DFT results

Crystal	Space group	Case	Theory	Remark	Result
one Bi atom on suspended single-layer 1H-MoTe2 with two vertically aligned Te vacancies, one per face	-	-	HSE06+rVV10 on r2SCAN+rVV10 geometries	the same calculation in r2SCAN+rVV10 missed its lab check	binding energy (at its deepest site, against the free atom, positive if bound) 3.26 eV; energy relative to the free atom (at the transition state for passing through) -3.06 eV; energy relative to an adatom on the pristine sheet (at its deepest site) -2.79 eV; energy relative to an adatom on the pristine sheet (at the transition state for passing through) -2.59 eV
gas-phase dissociation PF5⁺ (in loosely held pieces) → PF4 + F⁺	-	-	ωB97M-V//ωB97X-D3(BJ)	not checked against measurements	dissociation energy at 0 K 9.98 eV
CH3CHCHC* → CH2CHCHC* + H* on W(110)	-	-	harmonic transition-state theory on RPBE//rev-vdW-DF2	-	log10 of the forward rate constant in s⁻¹ (200 °C) 8.3; log10 of the forward rate constant in s⁻¹ (300 °C) 9.1; log10 of the forward rate constant in s⁻¹ (400 °C) 9.7; log10 of the backward rate constant in s⁻¹ (300 °C, per site at unit coverages) 3.5
gaseous Hf(OEt)2⁺	-	doublet, cation of: diethoxohafnium	ωB97X-D3(BJ)	-	Hf-O distance (center to ligand) 1.844 Å; O-Hf-O angle 115 degrees
amorphous indium gallium zinc oxide with an atomic ratio of In:Ga:Zn = 5:1:3	-	Zn atom (bonded to 5 O; 3.70 Å from the defect) at interstitial H (charge -1; as H on metal; nearest metals In at 1.8 Å, Zn at 1.9 Å, In at 2.7 Å, Zn at 2.8 Å and Zn at 3.6 Å)	HSE06 on r2SCAN geometries	such values missed their lab check; a learned potential made the glass; usually not the lowest form at this charge	quadrupole coupling C_Q of ⁶⁷Zn 19.4 MHz
the reaction Rh(CH2CHCHCH2)* + O* → Rh(CH2CHCCH2)* + OH* on Rh(111)	-	-	RPBE//rev-vdW-DF2	-	activation barrier from the separately adsorbed reactants 1.57 eV
gas-phase reaction e + Si(NC4H8) → Si⁺ + NC4H8 + 2e	-	ligand: pyrrolidino	B2GP-PLYP-D3(BJ)//ωB97X-D3(BJ)	not checked against measurements	thermochemical threshold energy at 0 K 11.89 eV
gas-phase reaction SiF2 → SiF + F	-	-	a collision-limit estimate on ωB97M(2)//PBE0-D3(BJ) with Lindemann falloff	not checked against measurements	log10 of an upper bound on the rate constant in s⁻¹ (300 °C, in 100 Pa of N2) -48.2
corundum (aluminium oxide)	-	Ge-vacancy pair (Ge(Al)–V(Al)), charge +1, spin 3/2, about C3 symmetry, nucleus: Al with 6 O at 1.82 to 2.00 Å, 1.93 Å from the atom with the most spin, mean of 3 alike	DD-PBE0 on HSE06 geometries	a state with opposed spins is lower; the ground state is unsure; the isotropic part lacks core polarization	isotropic ²⁷Al hyperfine coupling a -8.39 MHz; axial ²⁷Al hyperfine coupling b (A∥ = a + 2b) 0.49 MHz
H segregant at the Ta-terminated Ir(111)/WC-type TaN(0001) coincidence interface	-	one solute atom per 1.02 nm², matched at 16:13 surface cells, rotated by 13.9°, TaN strained by 2.7% and 2.7%	r2SCAN	this method missed its lab check; an idealized interface, with no sites tried inside the TaN; the host has moments that may be an artifact; the conductor would break within itself first	Rice-Wang change in the work of separation per solute atom (negative if embrittling) (solute on the Ir fracture surface) -0.32 eV; change in the work of separation per area (solute on the Ir fracture surface) -0.05 J/m²
gaseous B(SiCl3)Cl2	-	-	PBE0-D3(BJ)	-	dipole moment 0.98 D; HOMO energy -8.69 eV; calculated HOMO-LUMO gap 5.89 eV; zero-point energy 33.3 kJ/mol; standard entropy at 298 K 427 J/(mol K); harmonic wavenumber of the strongest infrared band 599 cm-1
tetragonal dimolybdenum boride	-	r2SCAN structure	HSE06 + Boltzmann transport with a constant mean free path	the same calculation in r2SCAN missed its lab check; the lattice has imaginary phonons at 295 K in one or more functionals	ordinary weak-field Hall coefficient at 295 K (negative if electron-like) (field along a) -2.67 ×10⁻¹⁰ m³/C; ordinary weak-field Hall coefficient at 295 K (negative if electron-like) (field along c) -0.839 ×10⁻¹⁰ m³/C; ordinary weak-field Hall coefficient at 295 K (negative if electron-like) (averaged over directions) -2.06 ×10⁻¹⁰ m³/C
low-density a-InGaZnO4 (ρ = 5.24 g/cm³)	-	Ga atom (bonded to 4 O; 3.55 Å from the defect) at an O vacancy holding two H (charge +2; as one H on metal and a hydroxyl; the missing O was bonded to 2 In and 2 Zn; nearest metals In at 2.0 Å, In at 2.2 Å, Zn at 2.2 Å, Zn at 2.3 Å and Ga at 3.4 Å)	r2SCAN	such values missed their lab check; a learned potential made the glass	quadrupole coupling C_Q of ⁷¹Ga -23.6 MHz; field-gradient asymmetry η 0.88
beta-trisilicon tetranitride	No. 176	substitutional Y impurity at the Si site (Y(Si)), with the pure elements as reservoirs	r2SCAN with HSE06 band edges	not converged with the cell's size; not checked against measurements	formation energy with Fermi level in mid gap 1.72 eV; most stable charge with Fermi level in mid gap -1 e
clean Cu(111)	-	reaction Ru(EtCp)2 → C14H17Ru* + H* (by C-H scission; Ru(EtCp)2 = bis(ethylcyclopentadienyl)ruthenium) at a full inhibitor layer of 2,2,6,6-tetramethyl-3,5-heptanedione (enol) (bound by Hthd → C11H19O2* + ½ H2; 1.3 per nm²), less one molecule per cell,, 1.48 nm² cell, gas at 10 Pa	transition-state theory on r2SCAN+rVV10	not checked against measurements; an unconfirmed saddle; the inhibitors move aside, over an unknown barrier; with estimated vibrations	Arrhenius activation energy of the reaction from the adsorbed state (250 °C) 1.29 eV; log10 of the prefactor of the reaction from the adsorbed state in s⁻¹ (250 °C) 13.9; log10 of the rate constant of the reaction from the adsorbed state in s⁻¹ (250 °C) 1.5; log10 of the reaction probability per collision (250 °C) -6.5
the reaction SiCl2F* → SiCl2* + F* on Ni/Si-terminated NiSi(010) (axes b < a < c)	-	-	harmonic transition-state theory on r2SCAN+rVV10//rev-vdW-DF2	the same calculation in rev-vdW-DF2 missed its lab check on barriers	log10 of the forward rate constant in s⁻¹ (200 °C) 7.1; log10 of the forward rate constant in s⁻¹ (300 °C) 8.0; log10 of the forward rate constant in s⁻¹ (400 °C) 8.7; log10 of the backward rate constant in s⁻¹ (300 °C, per site at unit coverages) 1.5
cubic Y2O3	Ia-3	F on O's site	HSE06	a lower state may be missing; a further charge may be stable; this method missed its lab check	highest stable charge 1 e
the aqueous reaction HOCl + Si(OH)3(SiH3) → HCl + Si(OH)3(OSiH3)	-	undissociated molecules at 1 mol/L in pure water, no explicit solvent	PBE0-D3(BJ)/SMD//B3LYP-D4	checked against only a few measurements	Gibbs energy of reaction at 25 °C -437.6 kJ/mol
polar orthorhombic (Pca21) HfO2 with Ga on 12.5% of the cation sites and Ta on 12.5% of the cation sites	-	stress-free, one quasi-random Hf24Ga4Ta4O64 cell, single domain, axis 1 the long one and 3 along the polarization as counted from fluorite	LDA	not checked against measurements	elastic constant C44 80 GPa; elastic constant C55 79 GPa; elastic constant C66 117 GPa
reaction Ta((CH3)3CN)(N(CH3)2)* → Ta(N(CH3)2)* + (CH3)3CN* on Si-terminated TaSi2(10-12)	-	-	harmonic transition-state theory on RPBE//rev-vdW-DF2	-	log10 of the forward rate constant in s⁻¹ (200 °C) -2.6; log10 of the forward rate constant in s⁻¹ (300 °C) 0.1; log10 of the forward rate constant in s⁻¹ (400 °C) 2.1; log10 of the backward rate constant in s⁻¹ (300 °C, per site at unit coverages) 2.3
gas-phase dissociative electron attachment e⁻ + Sn(CH2Ph)Cl3 → SnCl3 + CH2Ph⁻	-	-	B2GP-PLYP-D3(BJ)//ωB97X-D3(BJ)	not checked against measurements	thermochemical threshold energy at 0 K 1.62 eV
(31-42) twin in hexagonal close-packed osmium	-	-	r2SCAN	-	radius of the largest interstitial hole, to the nearest nucleus 2.22 Å
L12 VRh3	-	-	LAK	not checked against measurements	ballistic conductance per area (across the (001) plane) 0.832 ×10¹⁵ S/m²; ballistic conductance per area (across the (110) plane) 0.773 ×10¹⁵ S/m²; ballistic conductance per area (across the (111) plane) 0.789 ×10¹⁵ S/m²; ballistic conductance per area (mean over all planes) 0.797 ×10¹⁵ S/m²
short-circuited TiN(111)/Al0.67Sc0.33N(0001)/TiN(111) capacitor with a wurtzite film and Ti-terminated electrodes	-	8 cation planes thick, ordered alloy with zigzag chains of the rarer cation, rock-salt TiN strained to fit the film, abrupt single-domain model, with 2/3 N added for each outermost cation at its top interface, polarized away from the top interface, planes counted from the interface that the polarization points away from	r2SCAN+rVV10	not checked against measurements; the electrode is strained by up to 5.6%; an electrode reconstructed	out-of-plane polar cation-anion offset in cation plane 7 0.50 Å; out-of-plane polar cation-anion offset in cation plane 8 0.53 Å
tetragonal (P42/nmc) Hf0.5Zr0.5O2 with La on 6.25% of the cation sites and compensating vacancies on 1.56% of the O sites	-	clamped to the polar phase's (001) plane at -1% biaxial strain, in its own lowest orientation, one quasi-random Hf15Zr15La2O63 cell	PBEsol	not checked against measurements; the tetragonal cell is distorted, and is tetragonal only on average	mean optical permittivity 5.31
bcc Mo(110)/S (3.6 atoms/nm²)/bcc Mo(110) interface	-	listed from the bottom up, close-packed rows parallel	r2SCAN + Landauer transport	this method missed its lab check on sharp joins of pure metals; an idealized interface	specific resistance 0.655 fΩ m²; mean electron reflection probability 43.1 %; Landauer conductance per area 0.6582 ×10¹⁵ S/m²
vacuum-separated ZrO2 (011) slab containing 8 cation planes and constructed from the non-centrosymmetric orthorhombic structure (space group Pca2_1)	-	polar axis c, 1×2 cell, with 3 × (OH⁻ added on the positive face and H⁺ added on the negative face) per 76 Å² cell	PBEsol on r2SCAN+rVV10 geometries	not checked against measurements	energy of the crystal that it was cut from relative to the bulk monoclinic (P21/c) phase 52.3 meV per cation
HF adsorbed on fluorinated MgO(111), with 13.1 bridging F per nm²	-	coverage 1.09 per nm², intact	rev-vdW-DF2//r2SCAN+rVV10	not checked against measurements	adsorption energy (negative if bound) -0.12 eV
amorphous In-Ga-Zn oxide (In:Ga:Zn = 1:3:2)	-	O atom (bonded to 3 Ga at 1.87 to 1.96 Å), defect-free, quenched sample 7	r2SCAN	such values missed their lab check; a learned potential made the glass	quadrupole coupling C_Q of ¹⁷O 4.78 MHz; field-gradient asymmetry η 0.59
amorphous oxide of In and Ga in the atomic ratio 1:1	-	O atom (bonded to 3 In and 1 Ga; 3.89 Å from the defect) at interstitial H (charge +1; as a hydroxyl; nearest metals In at 2.6 Å, In at 2.7 Å, In at 2.7 Å, In at 3.0 Å and Ga at 3.0 Å)	HSE06 on r2SCAN geometries	such values missed their lab check; a learned potential made the glass; includes a lasting rearrangement of the glass	quadrupole coupling C_Q of ¹⁷O 2.50 MHz
neutral loss of NH2 on electron ionization of gaseous GaH(NH2)2 (products: GaH(NH2)⁺ + NH2 + 2 e⁻)	-	-	r2SCAN-D4//ωB97X-D3(BJ)	not checked against measurements	thermochemical threshold energy at 0 K 10.58 eV
gas-phase reaction HfCp2Cl2 + cyclo[OSiH2OSiH2OSiH2] → Hf(OSiH2OSiH2OSiH2Cl)Cp2Cl	-	second reactant: a molecular model of a siloxane ring of three Si; surface modeled: silica	ωB97M-V//ωB97X-D3(BJ)	not checked against measurements	activation enthalpy at 298 K (from separated reactants, singlet path) 85.4 kJ/mol